Relaxed structures from a DFT study of a vacancy of Te in CdTe (F-43m)

They can include metastable forms, forms that only their symmetry keeps from distorting, and reference structures, such as a clean host or a free molecule. Many lattices were held, and may come from another functional. Learned potentials proposed many of the starting structures, and made any amorphous part.

A supercell with the defect (108 Cd and 107 Te atoms, charge +2), relaxed in r2SCAN:
215
Lattice="0 0 19.6721 0 19.6724 0 -19.6724 0 0" pbc="T T T"
Cd -16.346 3.327 -0.001
Cd -3.267 3.355 0.013
Cd -0.014 13.039 0.013
Cd -6.603 13.069 0
Cd -16.317 16.407 0.013
Cd -6.634 19.66 0.013
Te -11.475 1.649 1.639
Te -4.957 1.678 1.593
Te -8.217 4.938 1.627
Te -1.64 4.966 1.639
Te -18.024 8.197 1.639
Te -11.475 8.198 1.639
Te -4.927 8.197 1.639
Te -1.639 11.428 1.639
Te -14.735 11.457 1.628
Te -17.995 14.716 1.593
Te -11.475 14.745 1.639
Te -14.707 18.033 1.64
Te -8.244 18.033 1.639
Te -17.995 1.677 1.685
Te -14.735 4.937 1.651
Te -8.215 11.457 1.651
Te -4.954 14.718 1.686
Cd -9.861 0.02 3.298
Cd -13.105 3.288 3.285
Cd -6.606 3.327 3.279
Cd -0.014 3.355 3.265
Cd -16.385 6.567 3.285
Cd -9.847 6.568 3.288
Cd -3.299 6.582 3.298
Cd -19.653 9.812 3.298
Cd -13.105 9.827 3.288
Cd -6.566 9.827 3.284
Cd -3.265 13.04 3.265
Cd -16.347 13.069 3.279
Cd -9.846 13.107 3.284
Cd -13.09 16.374 3.298
Cd -6.634 16.408 3.265
Cd -16.318 19.66 3.264
Cd -3.699 0.419 3.698
Cd -19.258 15.978 3.693
Te -14.749 1.644 4.923
Te -8.191 1.64 4.919
Te -18.028 4.924 4.923
Te -11.473 4.92 4.924
Te -4.919 4.912 4.919
Te -14.753 8.199 4.924
Te -8.198 8.195 4.924
Te -1.639 8.197 4.927
Te -18.032 11.481 4.919
Te -11.478 11.474 4.924
Te -4.923 11.47 4.923
Te -8.202 14.749 4.923
Te -14.76 14.753 4.918
Te -11.475 18.033 4.927
Te -1.593 1.677 4.956
Te -1.685 14.716 4.956
Te -4.956 17.986 4.956
Te -17.996 18.08 4.955
Cd -13.106 0.006 6.566
Cd -6.605 0 6.605
Cd -16.388 3.284 6.562
Cd -9.836 3.285 6.563
Cd -3.279 3.326 6.604
Cd -19.666 6.567 6.566
Cd -13.114 6.559 6.563
Cd -6.564 6.557 6.563
Cd -16.388 9.837 6.564
Cd -9.838 9.835 6.563
Cd -3.285 9.827 6.565
Cd -13.115 13.109 6.563
Cd -6.563 13.11 6.562
Cd 0.001 13.068 6.604
Cd -16.347 16.393 6.603
Cd -9.846 16.388 6.565
Cd -3.265 16.407 6.634
Cd -0.014 19.66 6.633
Te -18.028 1.644 8.202
Te -11.474 1.645 8.198
Te -4.919 1.64 8.191
Te -14.755 4.918 8.197
Te -8.198 4.919 8.197
Te -1.628 4.937 8.216
Te -18.027 8.199 8.198
Te -11.476 8.197 8.198
Te -4.924 8.195 8.198
Te -14.753 11.475 8.198
Te -8.197 11.476 8.197
Te -1.651 11.457 8.216
Te -11.478 14.748 8.198
Te -4.923 14.749 8.203
Te -18.032 14.753 8.191
Te -14.736 18.044 8.215
Te -8.216 18.021 8.216
Te -1.639 18.033 8.244
Cd -16.385 0.006 9.845
Cd -9.847 0.009 9.846
Cd -19.666 3.287 9.845
Cd -13.114 3.285 9.838
Cd -6.564 3.285 9.835
Cd -16.388 6.559 9.838
Cd -9.839 6.56 9.838
Cd -3.288 6.568 9.845
Cd -19.663 9.826 9.846
Cd -13.113 9.834 9.838
Cd -6.564 9.835 9.838
Cd -16.388 13.109 9.835
Cd -9.838 13.109 9.838
Cd -3.285 13.106 9.845
Cd -13.105 16.384 9.845
Cd -6.566 16.388 9.845
Cd -3.299 0.02 9.86
Cd -19.653 16.374 9.86
Te -14.753 1.645 11.477
Te -8.199 1.645 11.473
Te -1.64 1.649 11.475
Te -18.027 4.92 11.477
Te -11.476 4.92 11.475
Te -4.924 4.92 11.472
Te -14.753 8.197 11.475
Te -8.199 8.197 11.475
Te -1.64 8.197 11.475
Te -18.027 11.474 11.473
Te -11.475 11.474 11.475
Te -4.924 11.474 11.478
Te -14.753 14.748 11.473
Te -8.198 14.748 11.478
Te -1.639 14.745 11.476
Te -18.024 18.033 11.476
Te -11.476 18.033 11.475
Te -4.927 18.033 11.475
Cd -19.653 0.02 13.09
Cd -13.105 0.009 13.104
Cd -6.567 0.007 13.104
Cd -16.388 3.285 13.115
Cd -9.839 3.285 13.112
Cd -3.285 3.288 13.104
Cd -19.663 6.568 13.104
Cd -13.113 6.56 13.112
Cd -6.564 6.56 13.112
Cd -16.388 9.835 13.112
Cd -9.839 9.834 13.112
Cd -3.288 9.827 13.105
Cd -19.666 13.107 13.105
Cd -13.113 13.109 13.112
Cd -6.563 13.11 13.115
Cd -16.385 16.388 13.105
Cd -9.846 16.385 13.104
Cd -3.299 16.375 13.09
Te -4.924 1.645 14.747
Te -1.652 4.938 14.734
Te -1.628 11.457 14.735
Te -18.028 14.75 14.748
Te -14.735 18.021 14.735
Te -8.216 18.045 14.735
Te -1.639 18.034 14.707
Te -18.032 1.64 14.76
Te -11.478 1.646 14.752
Te -14.753 4.919 14.753
Te -8.197 4.918 14.754
Te -18.027 8.195 14.752
Te -11.475 8.197 14.752
Te -4.924 8.2 14.752
Te -14.754 11.476 14.754
Te -8.198 11.475 14.753
Te -11.473 14.748 14.753
Te -4.918 14.754 14.76
Cd -16.346 0.001 16.346
Cd 0 3.327 16.345
Cd -3.279 13.07 16.347
Cd -6.605 16.394 16.346
Cd -0.013 16.408 16.317
Cd -3.266 19.661 16.316
Cd -9.846 0.007 16.384
Cd -13.116 3.285 16.386
Cd -6.564 3.285 16.387
Cd -16.388 6.558 16.387
Cd -9.838 6.56 16.387
Cd -3.286 6.568 16.384
Cd -19.667 9.827 16.385
Cd -13.113 9.835 16.387
Cd -6.564 9.837 16.387
Cd -16.388 13.11 16.387
Cd -9.836 13.11 16.387
Cd -13.105 16.388 16.385
Te -14.76 1.64 18.032
Te -8.203 1.645 18.027
Te -1.686 1.679 17.994
Te -18.032 4.913 18.032
Te -11.478 4.92 18.027
Te -4.924 4.924 18.027
Te -14.753 8.195 18.027
Te -8.198 8.2 18.027
Te -1.64 8.197 18.023
Te -18.028 11.47 18.028
Te -11.473 11.474 18.027
Te -4.918 11.482 18.032
Te -14.748 14.749 18.028
Te -1.592 14.719 17.996
Te -8.19 14.754 18.032
Te -17.994 17.987 17.995
Te -11.475 18.033 18.023
Te -4.956 18.081 17.995
Cd -19.255 0.419 19.253
Cd -3.693 15.981 19.257
Cd -13.09 0.02 19.652
Cd -9.847 3.288 19.665
Cd -19.653 6.582 19.652
Cd -13.105 6.568 19.663
Cd -6.567 6.568 19.665
Cd -16.385 9.827 19.666
Cd -9.846 9.827 19.663
Cd -3.299 9.812 19.652
Cd -13.105 13.107 19.666
Cd -9.861 16.374 19.652
